{"compound": "HNMe2 adsorbed on bare α-Al2O3(0001)", "system": "non-dissociative adsorption, θ = 0.73 nm⁻²", "method": "r2SCAN+rVV10", "closest bonding distance of adsorbate N to surface Al [Å]": 1.96, "largest Δd(C-N) on adsorption [Å]": 0.029, "largest Δd(C-H) on adsorption [Å]": -0.011}
{"compound": "neutral Ne atom interacting with a neutral Re atom in vacuum", "system": "interaction energy as a fraction of the bare internuclear repulsion, lowest state identified", "method": "scalar-relativistic r2SCAN", "remark": "not checked against measurements", "V(r)/[Z₁Z₂e²/(4πε₀r)] at a separation of 0.25 Å": 0.166, "V(r)/[Z₁Z₂e²/(4πε₀r)] at a separation of 0.3 Å": 0.128, "V(r)/[Z₁Z₂e²/(4πε₀r)] at a separation of 0.35 Å": 0.0990, "V(r)/[Z₁Z₂e²/(4πε₀r)] at a separation of 0.4 Å": 0.0783, "V(r)/[Z₁Z₂e²/(4πε₀r)] at a separation of 0.45 Å": 0.0629, "V(r)/[Z₁Z₂e²/(4πε₀r)] at a separation of 0.5 Å": 0.0508}